First-principles data

Formula & Functional & Remark & Result \\
\hline
W (111) (Im-3m)/K$_{2}$O (111) (Fm-3m) stack & r2SCAN+rVV10 with HSE06 band edges & this method failed a lab check: a barrier's change between two metals on one substrate & n-type Schottky barrier -0.0286 eV; p-type Schottky barrier 3.24 eV \\
film of Al$_{3}$Sc (111) on matlockite-structured LaOCl (001) & r2SCAN+rVV10 with HSE06 band edges & - & n-type Schottky barrier 1.62 eV \\
Pm-3m VIr3(100) on Pnnm FeAs2(101) & r2SCAN+rVV10 with HSE06 band edges & this method failed a lab check: a barrier's change between two metals on one substrate & n-type Schottky barrier 0.578 eV; p-type Schottky barrier 0.745 eV \\
film of Au (001) on thortveitite-structured Sc$_{2}$Si$_{2}$O$_{7}$ (110) & r2SCAN+rVV10 with HSE06 band edges & - & n-type Schottky barrier 2.51 eV \\
P63/mmc TaS2(0001) on Cmce Ta3I7(001) & r2SCAN+rVV10 with HSE06 band edges & this method failed a lab check: a barrier's change between two metals on one substrate & n-type Schottky barrier 1.05 eV; p-type Schottky barrier 0.191 eV \\
Fm-3m ZrN(100) on P41212 TeO2(101) & r2SCAN+rVV10 with HSE06 band edges & this method failed a lab check: a barrier's change between two metals on one substrate & n-type Schottky barrier 1.60 eV; p-type Schottky barrier 2.52 eV \\
P63/mmc Re(0001) on I-42d CuGaS2(103) & r2SCAN+rVV10 with HSE06 band edges & this method failed a lab check: a barrier's change between two metals on one substrate & n-type Schottky barrier 0.914 eV; p-type Schottky barrier 1.27 eV \\
WSi$_{2}$N$_{4}$ monolayer supported on VSe$_{2}$ & r2SCAN+rVV10 with HSE06 band edges & this method failed a lab check: a barrier's change between two contacts, against spectra & n-type Schottky barrier 2.17 eV; p-type Schottky barrier 0.524 eV \\
film of In (101) on β-YF3-structured YF$_{3}$ (010) & r2SCAN+rVV10 with HSE06 band edges & - & n-type Schottky barrier 3.52 eV \\
Fd-3m LaPt2(111) on P63/mmc InGaO3(0001) & r2SCAN+rVV10 with HSE06 band edges & this method failed a lab check: a barrier's change between two metals on one substrate & n-type Schottky barrier -0.287 eV; p-type Schottky barrier 3.58 eV \\
Ta (110) (Im-3m)/Cr$_{2}$O$_{3}$ (01-12) (R-3c) stack & r2SCAN+rVV10 with HSE06 band edges & this method failed a lab check: a barrier's change between two metals on one substrate & n-type Schottky barrier 1.62 eV; p-type Schottky barrier 2.92 eV \\
MoS$_{2}$ monolayer supported on Pd (100) & r2SCAN+rVV10 with HSE06 band edges & this method failed a lab check: a barrier's change between two contacts, against spectra & n-type Schottky barrier 0.952 eV; p-type Schottky barrier 1.13 eV \\
monolayer ZrS2 on NbN(100) & r2SCAN+rVV10 with HSE06 band edges & this method failed a lab check: a barrier's change between two contacts, against spectra & n-type Schottky barrier 0.325 eV; p-type Schottky barrier 1.66 eV \\
Ni$_{2}$In$_{3}$ (10-10) (P-3m1)/BeSiN$_{2}$ (010) (Pna2$_{1}$) stack & r2SCAN+rVV10 with HSE06 band edges & this method failed a lab check: a barrier's change between two metals on one substrate & n-type Schottky barrier 3.70 eV; p-type Schottky barrier 2.80 eV \\
CuAl (10-1) (C2/m)/Al$_{2}$O$_{3}$ (0001) (R-3c) stack & r2SCAN+rVV10 with HSE06 band edges & this method failed a lab check: a barrier's change between two metals on one substrate & n-type Schottky barrier 3.48 eV; p-type Schottky barrier 4.71 eV \\
RhTe (10-10) (P6$_{3}$/mmc)/BaTiO$_{3}$ (11-20) (R3m) stack, lattice match 2 & r2SCAN+rVV10 with HSE06 band edges & this method failed a lab check: a barrier's change between two metals on one substrate & n-type Schottky barrier 1.30 eV; p-type Schottky barrier 2.37 eV \\